RPBE//rev-vdW-DF2 predicts that atomic O adsorbed on Mo(110) precovered with 11.4 O per nm² (1.75 nm² cell) (remark: the same calculation in rev-vdW-DF2 missed its lab check on clean surfaces; the layer rearranges into a lower form than its reference) has a formation energy ΔEf with respect to gaseous H₂O and H₂ of -0.49 eV.